DFT results

Crystal & Case & Method & Wavenumber of the lowest-lying optical phonon at the Brillouin zone centre (negative if imaginary) [cm^-1] \\
\hline
WC-type zirconium monosulfide & +1% (10$\bar{1}$0) biaxial strain & PET-OMAD-S (machine-learned potential) & 310.2 \\